First-principles data

1. Cs7Sn2I8Br3 [P4/mmm]: r2SCAN+rVV10 total magnetic moment per atom 0.00 μB per atom
2. FeCrF6 [P21/c]: r2SCAN+U crystallographic density Dx 3.69 g/cc, energy above the lowest-energy combination of other phases 6 meV per atom
3. RbAg2NbS4 [Ama2]: r2SCAN+rVV10 crystallographic density Dx 4.01 g/cc, energy above the lowest-energy combination of other phases 14 meV per atom, cohesive energy 4.14 eV per atom
4. Cs4Sb2O5 [Cm]: r2SCAN+rVV10 total magnetic moment per atom 0.00 μB per atom
5. Y2Fe3Ir [R-3m]: PBE maximum local magnetic moment 2.32 μB, magnetisation μ0M 0.72 T, modulus of the electron spin polarization P(EF) 11 %, energy by which FM order is favored over the best competing order 79 meV per magnetic atom
6. Mn4B6O13 [I-43m]: r2SCAN+U total magnetic moment per atom 0.00 μB per atom
7. Mn2VTe3 [R3m]: PBE formation energy -0.12 eV per atom
8. Na2PtGe [P63/mmc]: r2SCAN+rVV10 formation energy -0.33 eV per atom
9. SrAg2SiS4 [I222]: r2SCAN mean atomic volume 22.0 Å³/atom
10. AgCoF5 [C2/c]: a study of an altermagnet's splitting in HSE06 (with r2SCAN+U's k-mesh correction) HSE06-calculated average altermagnetic (AM) splitting of opposite-spin bands 0.022 eV
11. MnReN2 [P63/mmc]: r2SCAN maximum local magnetic moment 3.12 μB, magnetisation μ0M 0.00 T, modulus of the electron spin polarization P(EF) 0.0 %
12. BaGaGeH [P3m1]: PBE computed band-gap energy 0.06 eV